{"compound": "diffusion of germanium along the Σ5 (310)[001] symmetrical tilt grain boundary in body-centered cubic molybdenum", "method": "r²SCAN", "remark": "this method missed its lab check", "energy change on segregation from the lowest-energy site in bulk Mo (negative if energetically favourable) [eV]": -0.63}
{"compound": "C diffusion along the coincidence interface of Mo(110) with TiN(001)", "system": "coincidence-site match of 12:10 surface cells, θ = 26.2°, TiN strain -1.9%, -4.1%", "method": "GGA-PBEsol", "remark": "the same calculation in r2SCAN missed its lab check; an idealized interface", "energy change on segregation from the lowest-energy site in bulk Mo (negative if energetically favourable) [eV]": -2.74}